Relaxed structures from a DFT study of Ta on Si's site at the Si core of the Frank partial of vacancy type in SiC (P63mc)

They can include metastable forms and reference structures, such as a clean host or a free molecule. Learned potentials proposed many of the starting structures, and made any amorphous part.

The defect in the perfect supercell (C384Si383Ta, charge -1, net moment 2 μB), relaxed in r2SCAN:
768
Lattice="15.992 -20.1532 0 15.992 20.1532 0 0 0 12.3107" pbc="T T T"
Si 17.769 -17.628 0
C 17.77 -15.73 -0.001
C 10.661 -13.227 0
C 15.992 -13.222 0
Si 14.215 -12.594 0
Si 19.546 -12.595 0
C 8.885 -10.703 0
C 14.215 -10.699 0
C 19.546 -10.699 0
Si 10.662 -10.078 0
Si 15.992 -10.077 0
Si 21.323 -10.077 0
C 10.663 -8.19 0
C 15.992 -8.188 0
C 21.322 -8.189 0
Si 7.111 -7.56 -0.001
Si 12.439 -7.558 0
Si 17.769 -7.558 0
Si 23.099 -7.558 0
C 12.442 -5.664 0
C 17.769 -5.663 0
C 23.098 -5.664 0.001
Si 5.341 -5.043 0
Si 10.665 -5.04 0
Si 15.993 -5.04 0
Si 21.322 -5.04 0
Si 26.653 -5.039 0
C 10.668 -3.152 -0.001
C 15.993 -3.151 0
C 21.32 -3.151 0.001
C 26.646 -3.151 -0.001
Si 14.217 -2.52 0
Si 19.545 -2.52 0
Si 24.874 -2.52 0
C 3.559 -0.626 0.003
C 8.888 -0.626 0
C 14.216 -0.626 0
C 19.545 -0.626 0
C 24.873 -0.625 0
Si 5.332 -0.003 0.001
Si 10.663 -0.003 0
Si 15.992 -0.002 0
Si 21.322 -0.002 0
Si 26.653 -0.003 0.001
C 5.336 1.89 0
C 10.664 1.887 0
C 15.993 1.886 0
C 21.322 1.887 0
C 26.652 1.888 0
Si 7.109 2.518 -0.001
Si 12.439 2.517 0
Si 17.769 2.517 0
Si 23.1 2.517 0.001
Si 28.432 2.517 0
C 7.111 4.414 -0.001
C 12.439 4.412 0
C 17.769 4.411 0
C 23.099 4.412 0
C 28.43 4.415 0
Si 5.333 5.041 -0.001
Si 10.662 5.035 0
Si 15.992 5.035 0
Si 21.323 5.036 0
Si 26.654 5.036 0
C 10.661 6.924 0
C 15.992 6.923 0
C 21.323 6.923 0
Si 8.884 7.556 0
Si 14.215 7.555 0
Si 19.546 7.555 0
Si 24.877 7.556 0
C 14.215 9.447 0
C 19.547 9.448 0
C 8.884 9.451 0
Si 10.661 10.074 0
Si 15.992 10.073 0
C 10.66 11.962 0
Si 12.438 12.594 0
Si 17.77 12.593 -0.001
C 12.436 14.487 -0.001
C 17.77 14.484 0
Si 15.103 -17.627 1.539
C 15.102 -15.73 1.539
Si 13.327 -15.114 1.539
Si 18.66 -15.113 1.539
C 13.326 -13.224 1.539
C 18.659 -13.222 1.539
Si 11.55 -12.596 1.539
Si 16.881 -12.594 1.539
C 11.55 -10.701 1.539
C 16.881 -10.699 1.539
C 22.211 -10.7 1.539
Si 7.997 -10.079 1.539
Si 13.327 -10.077 1.539
Si 18.657 -10.077 1.539
C 7.999 -8.192 1.539
C 13.328 -8.188 1.539
C 18.657 -8.188 1.539
C 23.987 -8.19 1.539
Si 9.775 -7.559 1.539
Si 15.104 -7.558 1.539
Si 20.434 -7.558 1.539
Si 25.765 -7.558 1.539
C 9.78 -5.665 1.539
C 15.105 -5.663 1.539
C 20.433 -5.663 1.539
C 25.763 -5.664 1.539
Si 8.002 -5.041 1.539
Si 13.329 -5.04 1.539
Si 18.657 -5.04 1.539
Si 23.988 -5.04 1.539
C 2.824 -3.214 1.539
C 8.009 -3.153 1.539
C 13.33 -3.151 1.539
C 18.657 -3.151 1.539
C 23.984 -3.151 1.539
C 29.314 -3.151 1.539
Si 6.232 -2.522 1.539
Si 11.553 -2.521 1.539
Si 16.881 -2.52 1.539
Si 22.209 -2.52 1.539
Si 27.54 -2.52 1.539
C 6.225 -0.626 1.539
C 11.552 -0.626 1.539
C 16.881 -0.626 1.539
C 22.209 -0.626 1.539
C 27.539 -0.625 1.539
C 0.887 -0.392 1.54
Si 2.67 0.036 1.54
Si 7.997 -0.003 1.539
Si 13.327 -0.002 1.539
Si 18.657 -0.002 1.539
Si 23.987 -0.002 1.539
Si 29.324 -0.005 1.539
C 2.689 1.926 1.539
C 7.999 1.887 1.539
C 13.328 1.886 1.539
C 18.657 1.886 1.539
C 23.987 1.887 1.539
C 29.318 1.888 1.539
Si 4.452 2.535 1.539
Si 9.774 2.517 1.539
Si 15.104 2.517 1.539
Si 20.434 2.517 1.539
Si 25.766 2.517 1.539
C 4.452 4.428 1.539
C 9.774 4.412 1.539
C 15.104 4.411 1.539
C 20.434 4.412 1.539
C 25.765 4.413 1.539
Si 7.997 5.036 1.539
Si 13.327 5.035 1.539
Si 18.658 5.036 1.539
Si 23.989 5.036 1.539
C 7.996 6.926 1.539
C 13.326 6.923 1.539
C 18.658 6.923 1.539
C 23.988 6.924 1.539
Si 6.219 7.558 1.539
Si 11.549 7.555 1.539
Si 16.881 7.555 1.539
Si 22.212 7.555 1.539
C 11.549 9.449 1.539
C 16.881 9.448 1.539
C 22.212 9.448 1.539
Si 7.996 10.075 1.539
Si 13.326 10.074 1.539
Si 18.658 10.074 1.539
C 13.325 11.959 1.539
C 18.661 11.959 1.539
Si 15.102 12.593 1.539
Si 20.446 12.583 1.539
C 15.102 14.484 1.539
C 20.463 14.461 1.539
Si 13.329 15.115 1.539
Si 18.688 15.093 1.538
Ta 16.877 17.701 1.539
Si 15.987 -20.112 3.084
C 15.98 -18.225 3.097
Si 17.769 -17.628 3.078
C 17.77 -15.73 3.079
Si 15.991 -15.113 3.079
C 10.661 -13.227 3.078
C 15.992 -13.222 3.078
C 21.324 -13.223 3.079
Si 14.215 -12.594 3.078
Si 19.546 -12.595 3.078
C 8.885 -10.703 3.078
C 14.215 -10.699 3.078
C 19.546 -10.699 3.078
Si 10.662 -10.078 3.078
Si 15.992 -10.077 3.078
Si 21.323 -10.077 3.078
C 10.663 -8.19 3.078
C 15.992 -8.188 3.078
C 21.322 -8.189 3.078
Si 7.111 -7.56 3.079
Si 12.439 -7.558 3.078
Si 17.769 -7.558 3.078
Si 23.099 -7.558 3.078
C 7.119 -5.668 3.08
C 12.442 -5.664 3.078
C 17.769 -5.663 3.078
C 23.098 -5.664 3.078
Si 5.341 -5.043 3.078
Si 10.665 -5.04 3.078
Si 15.993 -5.04 3.078
Si 21.322 -5.04 3.078
Si 26.653 -5.039 3.078
C 5.369 -3.155 3.092
C 10.668 -3.152 3.079
C 15.993 -3.151 3.078
C 21.32 -3.151 3.078
C 26.646 -3.151 3.079
Si 3.591 -2.53 3.081
Si 8.891 -2.522 3.079
Si 14.217 -2.52 3.078
Si 19.545 -2.52 3.078
Si 24.874 -2.52 3.078
C 3.559 -0.626 3.075
C 8.889 -0.626 3.078
C 14.216 -0.626 3.078
C 19.545 -0.626 3.078
C 24.873 -0.625 3.078
C 30.204 -0.625 3.083
Si 5.332 -0.003 3.078
Si 10.663 -0.003 3.078
Si 15.992 -0.002 3.078
Si 21.322 -0.002 3.078
Si 26.653 -0.003 3.078
C 5.336 1.89 3.078
C 10.664 1.887 3.078
C 15.993 1.886 3.078
C 21.322 1.887 3.078
C 26.652 1.888 3.078
Si 7.109 2.518 3.079
Si 12.439 2.517 3.078
Si 17.769 2.517 3.078
Si 23.1 2.517 3.078
Si 28.432 2.517 3.078
C 7.111 4.414 3.078
C 12.439 4.411 3.078
C 17.769 4.411 3.078
C 23.099 4.412 3.078
C 28.43 4.415 3.078
Si 5.333 5.041 3.079
Si 10.662 5.035 3.078
Si 15.992 5.035 3.078
Si 21.323 5.036 3.078
Si 26.654 5.036 3.078
C 10.661 6.924 3.078
C 15.992 6.923 3.078
C 21.323 6.923 3.078
Si 8.884 7.556 3.078
Si 14.215 7.555 3.078
Si 19.546 7.555 3.078
Si 24.877 7.556 3.078
C 14.215 9.447 3.078
C 19.547 9.448 3.078
C 8.884 9.451 3.078
Si 10.661 10.074 3.078
Si 15.992 10.073 3.078
Si 21.325 10.071 3.08
C 10.66 11.962 3.078
C 15.991 11.959 3.08
C 21.328 11.955 3.082
Si 12.438 12.594 3.078
Si 17.77 12.594 3.079
C 12.436 14.487 3.078
C 17.77 14.484 3.078
Si 15.979 15.092 3.1
Si 14.19 17.624 3.105
C 15.913 16.942 3.209
Si 15.098 -17.617 4.625
C 15.099 -15.724 4.623
Si 13.324 -15.111 4.618
Si 18.657 -15.114 4.616
C 13.325 -13.222 4.617
C 18.658 -13.224 4.617
Si 11.549 -12.595 4.617
Si 16.881 -12.594 4.617
C 11.55 -10.7 4.617
C 16.881 -10.699 4.617
C 22.211 -10.701 4.617
Si 7.997 -10.079 4.617
Si 13.327 -10.077 4.617
Si 18.658 -10.077 4.617
C 7.999 -8.191 4.618
C 13.328 -8.188 4.617
C 18.657 -8.188 4.617
C 23.987 -8.19 4.617
Si 9.775 -7.558 4.617
Si 15.104 -7.558 4.617
Si 20.434 -7.558 4.617
Si 25.764 -7.559 4.617
C 9.779 -5.665 4.618
C 15.106 -5.663 4.617
C 20.433 -5.663 4.616
C 25.761 -5.665 4.616
Si 8.002 -5.04 4.618
Si 13.329 -5.04 4.617
Si 18.657 -5.04 4.616
Si 23.986 -5.04 4.616
C 2.668 -3.15 4.616
C 8.012 -3.152 4.623
C 13.331 -3.151 4.617
C 18.656 -3.151 4.616
C 23.982 -3.151 4.616
C 29.285 -3.155 4.637
Si 6.237 -2.521 4.623
Si 11.554 -2.521 4.617
Si 16.881 -2.52 4.616
Si 22.208 -2.52 4.616
Si 27.526 -2.521 4.626
C 0.884 -0.625 4.617
C 6.225 -0.625 4.619
C 11.553 -0.626 4.617
C 16.881 -0.626 4.616
C 22.208 -0.626 4.617
C 27.535 -0.625 4.619
Si 2.662 -0.006 4.61
Si 7.998 -0.002 4.617
Si 13.328 -0.002 4.617
Si 18.657 -0.002 4.617
Si 23.986 -0.002 4.617
Si 29.317 -0.002 4.617
C 2.665 1.888 4.616
C 8 1.887 4.617
C 13.328 1.886 4.617
C 18.657 1.886 4.617
C 23.986 1.887 4.617
C 29.315 1.891 4.62
Si 4.441 2.517 4.615
Si 9.774 2.517 4.617
Si 15.104 2.517 4.617
Si 20.434 2.517 4.617
Si 25.765 2.517 4.617
C 4.443 4.415 4.616
C 9.774 4.412 4.617
C 15.104 4.411 4.617
C 20.434 4.412 4.617
C 25.764 4.413 4.617
Si 7.997 5.036 4.617
Si 13.327 5.035 4.617
Si 18.658 5.036 4.617
Si 23.989 5.036 4.617
C 7.996 6.925 4.617
C 13.326 6.923 4.617
C 18.658 6.923 4.617
C 23.988 6.924 4.617
Si 6.219 7.558 4.617
Si 11.549 7.554 4.617
Si 16.881 7.555 4.617
Si 22.212 7.555 4.617
C 11.547 9.447 4.617
C 16.881 9.447 4.617
C 22.213 9.448 4.618
Si 7.996 10.075 4.617
Si 13.324 10.071 4.617
Si 18.658 10.074 4.617
C 13.321 11.954 4.617
C 18.659 11.96 4.618
Si 15.098 12.582 4.624
Si 20.435 12.594 4.616
C 15.089 14.462 4.635
C 20.437 14.488 4.616
Si 13.32 15.11 4.622
Si 18.656 15.117 4.613
Si 16.868 17.623 4.644
C 15.989 -18.262 6.157
Si 17.768 -17.636 6.154
C 17.768 -15.738 6.155
Si 15.991 -15.111 6.157
C 10.661 -13.227 6.156
C 15.993 -13.222 6.157
C 21.323 -13.227 6.156
Si 14.215 -12.595 6.156
Si 19.546 -12.596 6.156
C 8.885 -10.703 6.156
C 14.216 -10.699 6.156
C 19.546 -10.7 6.156
Si 10.662 -10.078 6.156
Si 15.993 -10.077 6.155
Si 21.322 -10.078 6.156
C 10.664 -8.189 6.156
C 15.993 -8.188 6.155
C 21.322 -8.189 6.155
Si 7.109 -7.558 6.156
Si 12.44 -7.558 6.156
Si 17.769 -7.558 6.155
Si 23.098 -7.558 6.155
C 7.111 -5.664 6.156
C 12.442 -5.663 6.156
C 17.77 -5.663 6.155
C 23.096 -5.664 6.155
Si 5.331 -5.038 6.155
Si 10.665 -5.039 6.156
Si 15.993 -5.04 6.155
Si 21.321 -5.04 6.155
Si 26.647 -5.041 6.157
C 5.337 -3.151 6.157
C 10.67 -3.151 6.157
C 15.994 -3.151 6.155
C 21.318 -3.151 6.155
C 26.635 -3.153 6.16
Si 3.555 -2.52 6.154
Si 8.893 -2.52 6.158
Si 14.218 -2.52 6.155
Si 19.544 -2.52 6.155
Si 24.867 -2.521 6.158
C 3.555 -0.625 6.155
C 8.89 -0.625 6.156
C 14.217 -0.626 6.155
C 19.544 -0.626 6.155
C 24.871 -0.625 6.156
C 30.203 -0.626 6.157
Si -0.001 -0.002 6.155
Si 5.33 -0.003 6.155
Si 10.664 -0.002 6.156
Si 15.993 -0.002 6.155
Si 21.321 -0.002 6.155
Si 26.65 -0.002 6.156
C 5.332 1.888 6.155
C 10.664 1.887 6.156
C 15.993 1.886 6.155
C 21.321 1.887 6.155
C 26.649 1.888 6.157
Si 7.107 2.517 6.155
Si 12.439 2.517 6.156
Si 17.769 2.517 6.155
Si 23.099 2.517 6.155
Si 28.428 2.518 6.156
C 7.108 4.413 6.155
C 12.439 4.412 6.156
C 17.769 4.411 6.155
C 23.099 4.412 6.155
C 28.427 4.415 6.156
Si 5.33 5.036 6.155
Si 10.662 5.035 6.156
Si 15.992 5.035 6.155
Si 21.323 5.036 6.156
Si 26.653 5.037 6.156
C 10.661 6.923 6.156
C 15.992 6.922 6.155
C 21.323 6.923 6.156
Si 8.884 7.555 6.156
Si 14.215 7.554 6.155
Si 19.546 7.555 6.156
Si 24.877 7.556 6.156
C 8.883 9.45 6.156
C 14.215 9.447 6.155
C 19.547 9.449 6.156
Si 10.66 10.073 6.156
Si 15.993 10.07 6.157
Si 21.323 10.075 6.156
C 10.658 11.96 6.156
C 15.993 11.954 6.158
C 21.324 11.963 6.156
Si 12.435 12.591 6.156
Si 17.768 12.594 6.155
C 12.428 14.484 6.159
C 17.767 14.488 6.155
Si 15.986 15.11 6.159
C 15.985 16.998 6.179
Si 14.207 17.63 6.161
Si 15.103 -17.635 7.694
C 15.102 -15.737 7.694
Si 13.326 -15.116 7.694
Si 18.656 -15.117 7.694
C 13.327 -13.225 7.694
C 18.658 -13.226 7.694
Si 11.55 -12.596 7.694
Si 16.882 -12.593 7.694
C 11.551 -10.701 7.694
C 16.881 -10.698 7.694
C 22.21 -10.702 7.694
Si 7.997 -10.078 7.694
Si 13.327 -10.077 7.694
Si 18.658 -10.077 7.694
C 7.998 -8.19 7.694
C 13.328 -8.188 7.694
C 18.657 -8.188 7.694
C 23.985 -8.191 7.694
Si 9.774 -7.558 7.694
Si 15.105 -7.558 7.694
Si 20.434 -7.558 7.694
Si 25.762 -7.56 7.694
C 9.777 -5.663 7.694
C 15.106 -5.663 7.694
C 20.433 -5.663 7.694
C 25.756 -5.666 7.694
Si 7.998 -5.039 7.694
Si 13.33 -5.04 7.694
Si 18.657 -5.039 7.694
Si 23.983 -5.04 7.694
C 2.666 -3.15 7.694
C 8.002 -3.151 7.694
C 13.332 -3.151 7.694
C 18.657 -3.151 7.694
C 23.976 -3.152 7.694
C 29.306 -3.155 7.694
Si 6.222 -2.52 7.694
Si 11.556 -2.52 7.694
Si 16.881 -2.52 7.694
Si 22.205 -2.52 7.694
Si 27.532 -2.522 7.694
C 0.887 -0.624 7.695
C 6.222 -0.625 7.694
C 11.554 -0.625 7.694
C 16.881 -0.626 7.694
C 22.206 -0.625 7.694
C 27.537 -0.626 7.695
Si 2.665 -0.003 7.695
Si 7.997 -0.003 7.694
Si 13.329 -0.002 7.694
Si 18.657 -0.002 7.694
Si 23.984 -0.002 7.695
Si 29.317 -0.002 7.695
C 2.665 1.888 7.694
C 7.998 1.887 7.694
C 13.329 1.886 7.694
C 18.657 1.886 7.694
C 23.985 1.887 7.694
C 29.315 1.889 7.694
Si 4.441 2.517 7.694
Si 9.773 2.517 7.694
Si 15.104 2.517 7.694
Si 20.434 2.517 7.694
Si 25.763 2.518 7.694
C 4.442 4.414 7.694
C 9.774 4.412 7.694
C 15.104 4.411 7.694
C 20.434 4.411 7.694
C 25.763 4.414 7.694
Si 7.996 5.035 7.694
Si 13.327 5.035 7.694
Si 18.658 5.035 7.694
Si 23.988 5.036 7.694
C 7.996 6.925 7.694
C 13.327 6.922 7.694
C 18.658 6.922 7.694
C 23.988 6.925 7.694
Si 6.219 7.556 7.694
Si 11.55 7.555 7.694
Si 16.881 7.553 7.694
Si 22.211 7.556 7.694
C 11.549 9.448 7.694
C 16.882 9.444 7.694
C 22.212 9.45 7.694
Si 7.995 10.074 7.694
Si 13.326 10.072 7.694
Si 18.658 10.075 7.694
C 13.324 11.958 7.694
C 18.658 11.962 7.694
Si 15.102 12.59 7.694
Si 20.434 12.596 7.694
C 15.097 14.482 7.694
C 20.435 14.489 7.694
Si 13.321 15.11 7.694
Si 18.655 15.115 7.694
Si 16.876 17.632 7.694
C 15.989 -18.262 9.232
Si 17.768 -17.636 9.235
C 17.768 -15.738 9.233
Si 15.991 -15.111 9.231
C 10.661 -13.227 9.233
C 15.993 -13.222 9.232
C 21.323 -13.227 9.233
Si 14.215 -12.595 9.233
Si 19.546 -12.596 9.233
C 8.885 -10.703 9.233
C 14.216 -10.699 9.233
C 19.546 -10.7 9.233
Si 10.662 -10.078 9.233
Si 15.993 -10.077 9.233
Si 21.322 -10.078 9.233
C 10.664 -8.189 9.232
C 15.993 -8.188 9.233
C 21.322 -8.189 9.233
Si 7.109 -7.558 9.233
Si 12.44 -7.558 9.233
Si 17.769 -7.557 9.233
Si 23.098 -7.559 9.233
C 7.111 -5.664 9.233
C 12.442 -5.663 9.232
C 17.77 -5.663 9.233
C 23.096 -5.664 9.234
Si 5.331 -5.038 9.234
Si 10.665 -5.039 9.232
Si 15.993 -5.04 9.233
Si 21.321 -5.04 9.234
Si 26.647 -5.041 9.231
C 5.337 -3.151 9.232
C 10.67 -3.151 9.231
C 15.994 -3.151 9.233
C 21.318 -3.151 9.234
C 26.635 -3.153 9.228
Si 3.555 -2.52 9.235
Si 8.893 -2.52 9.23
Si 14.218 -2.52 9.233
Si 19.544 -2.52 9.234
Si 24.867 -2.521 9.231
C 3.555 -0.625 9.234
C 8.89 -0.625 9.232
C 14.217 -0.626 9.233
C 19.544 -0.626 9.233
C 24.871 -0.625 9.232
C 30.203 -0.626 9.232
Si -0.001 -0.002 9.235
Si 5.33 -0.003 9.234
Si 10.664 -0.002 9.233
Si 15.993 -0.002 9.233
Si 21.321 -0.002 9.233
Si 26.65 -0.002 9.233
C 5.332 1.888 9.233
C 10.664 1.887 9.233
C 15.993 1.886 9.233
C 21.321 1.887 9.233
C 26.649 1.888 9.232
Si 7.107 2.517 9.233
Si 12.439 2.517 9.233
Si 17.769 2.517 9.233
Si 23.099 2.517 9.233
Si 28.428 2.518 9.233
C 7.108 4.413 9.233
C 12.439 4.411 9.233
C 17.769 4.411 9.233
C 23.099 4.412 9.233
C 28.427 4.415 9.232
Si 5.33 5.036 9.233
Si 10.662 5.035 9.233
Si 15.992 5.035 9.233
Si 21.323 5.036 9.233
Si 26.653 5.037 9.233
C 10.661 6.923 9.233
C 15.992 6.922 9.233
C 21.323 6.923 9.233
Si 8.884 7.555 9.233
Si 14.215 7.554 9.233
Si 19.546 7.555 9.233
Si 24.877 7.556 9.233
C 8.883 9.45 9.233
C 14.215 9.447 9.233
C 19.547 9.449 9.233
Si 10.66 10.073 9.233
Si 15.993 10.07 9.232
Si 21.323 10.075 9.233
C 10.658 11.96 9.233
C 15.993 11.953 9.23
C 21.324 11.963 9.233
Si 12.435 12.591 9.232
Si 17.768 12.594 9.233
C 12.428 14.484 9.23
C 17.767 14.488 9.233
Si 15.986 15.11 9.23
C 15.985 16.998 9.209
Si 14.207 17.63 9.228
Si 16.867 17.623 10.745
Si 15.098 -17.617 10.764
C 15.099 -15.724 10.765
Si 13.324 -15.112 10.77
Si 18.657 -15.114 10.772
C 13.325 -13.222 10.772
C 18.658 -13.224 10.771
Si 11.549 -12.595 10.772
Si 16.881 -12.594 10.772
C 11.55 -10.7 10.772
C 16.881 -10.699 10.772
C 22.211 -10.701 10.771
Si 7.997 -10.079 10.771
Si 13.327 -10.077 10.772
Si 18.658 -10.077 10.772
C 7.999 -8.191 10.771
C 13.328 -8.188 10.772
C 18.657 -8.188 10.772
C 23.987 -8.19 10.772
Si 9.775 -7.558 10.771
Si 15.104 -7.558 10.772
Si 20.434 -7.558 10.772
Si 25.764 -7.559 10.772
C 9.779 -5.665 10.77
C 15.106 -5.663 10.772
C 20.433 -5.663 10.772
C 25.761 -5.665 10.772
Si 8.002 -5.04 10.77
Si 13.329 -5.04 10.772
Si 18.657 -5.04 10.772
Si 23.986 -5.04 10.772
C 2.668 -3.15 10.773
C 8.012 -3.152 10.766
C 13.331 -3.151 10.772
C 18.656 -3.151 10.773
C 23.982 -3.151 10.772
C 29.284 -3.156 10.752
Si 6.236 -2.521 10.766
Si 11.554 -2.521 10.771
Si 16.881 -2.52 10.772
Si 22.208 -2.52 10.772
Si 27.525 -2.521 10.763
C 0.884 -0.626 10.773
C 6.225 -0.625 10.77
C 11.553 -0.626 10.772
C 16.881 -0.626 10.772
C 22.208 -0.626 10.772
C 27.535 -0.625 10.77
Si 2.662 -0.006 10.779
Si 7.998 -0.002 10.771
Si 13.328 -0.002 10.772
Si 18.657 -0.002 10.772
Si 23.986 -0.002 10.772
Si 29.317 -0.002 10.771
C 2.665 1.888 10.773
C 8 1.887 10.771
C 13.328 1.886 10.772
C 18.657 1.886 10.772
C 23.986 1.887 10.772
C 29.315 1.891 10.769
Si 4.441 2.517 10.774
Si 9.774 2.517 10.771
Si 15.104 2.517 10.772
Si 20.434 2.517 10.772
Si 25.765 2.517 10.772
C 4.443 4.415 10.773
C 9.774 4.412 10.772
C 15.104 4.411 10.772
C 20.434 4.412 10.772
C 25.764 4.413 10.772
Si 7.997 5.036 10.771
Si 13.327 5.035 10.772
Si 18.658 5.035 10.772
Si 23.989 5.036 10.772
C 7.996 6.925 10.772
C 13.326 6.923 10.772
C 18.658 6.923 10.772
C 23.988 6.924 10.772
Si 6.219 7.558 10.771
Si 11.549 7.554 10.772
Si 16.881 7.555 10.772
Si 22.212 7.555 10.771
C 11.547 9.447 10.772
C 16.881 9.447 10.772
C 22.213 9.448 10.77
Si 7.996 10.075 10.772
Si 13.324 10.07 10.772
Si 18.658 10.074 10.772
C 13.321 11.954 10.771
C 18.659 11.96 10.771
Si 15.098 12.582 10.764
Si 20.435 12.594 10.773
C 15.088 14.461 10.753
C 20.437 14.488 10.773
Si 13.32 15.109 10.766
Si 18.656 15.117 10.775
C 15.912 16.94 12.178
Si 15.987 -20.114 12.306
C 15.98 -18.225 12.292
Si 15.991 -15.113 12.309
C 21.324 -13.223 12.309
C 7.119 -5.668 12.309
C 5.369 -3.155 12.297
Si 3.591 -2.53 12.309
Si 8.891 -2.522 12.309
C 30.204 -0.626 12.306
Si 21.325 10.071 12.309
C 15.991 11.959 12.309
C 21.328 11.955 12.307
Si 15.979 15.092 12.287
Si 14.19 17.624 12.283
